Calculated properties

bare RuAl(110), surface Ru atom (bonded to 6 Al and 4 Ru, and to O and Si of the adsorbate; 0.2 Å above the adsorbate-free surface's top heavy atom) beside reacted Si(OEt)4 (split into C6H15O3Si (on Al and Ru) and C2H5O (on Al and Ru)), coverage 1.00 per nm² by r2SCAN ΔSCF on r2SCAN+rVV10 geometries (remark: its lab check passed, but had no case like this; other products may be lower) => binding energy offset of the ruthenium 3d5/2 photoemission peak from the substrate's own peak 0.34 eV, initial-state Ru 3d5/2 chemical shift referenced to the substrate signal 0.36 eV, ΔBE_final(Ru 3d5/2) vs. substrate peak -0.02 eV